Calculated properties

With PBEsol, we obtain for Al1 B6 Nb2 (#191) a ΔE_f of -0.5 eV per atom. With r²SCAN+rVV10, we obtain for Hf1 N6 Ti5 (#12) a ΔE_f of -2.0 eV per atom.